Simulation summary

DFT (r2SCAN) run on Co6AlSi in P4/mmm finished: average atomic basin volume of cobalt from Bader analysis = 11.9 Å^3, average atomic basin volume of aluminum from Bader analysis = 5.2 Å^3, average atomic basin volume of silicon from Bader analysis = 11.3 Å^3
DFT (r2SCAN) run on orthorhombic ZnRuMg in Imma finished: interband contribution to ε2 at 0.5 eV = 35, interband contribution to ε2 at 0.75 eV = 31, interband contribution to ε2 at 1 eV = 29, interband contribution to ε2 at 1.25 eV = 20, interband contribution to ε2 at 1.5 eV = 17, interband contribution to ε2 at 2 eV = 24
DFT (r2SCAN) run on monoclinic AuY₆Se₃S₂ in C2/m finished: bulk modulus K = 77 GPa
DFT (r2SCAN) run on tetragonal AlPd₉Mn₂ in P4/mmm finished: main component Vzz of the EFG tensor at Mn = 0.16 ×10²¹ V/m², quadrupole asymmetry parameter for manganese = 0.00, magnitude of e²qQ/h at the Mn site = 1.25 MHz, highest pure quadrupole resonance frequency of manganese = 0.375 MHz, main component Vzz of the EFG tensor at Al = -0.25 ×10²¹ V/m², quadrupole asymmetry parameter for aluminum = 0.00